compound & symmetry & functional & remark & conventional unit cell angle β [deg] \\
\hline
CCa$_2$Fe$_2$Ga$_2$ & C2/m, monoclinic & PBEsol & doubtful & 130.1 \\
Co$_3$Fe$_2$Ni$_3$ & Pm, monoclinic & PBEsol & doubtful & 90.01 \\
AsCd$_3$Cl$_3$ & Pm, monoclinic & r2SCAN & doubtful: two programs disagree under PBEsol & 99.21 \\
V3TeSe5 & Cm & r2SCAN+D3(BJ) & - & 110.0 \\
KO$_8$S$_2$Sc & C2/m, monoclinic & r2SCAN & doubtful: two programs disagree under PBEsol & 94.00 \\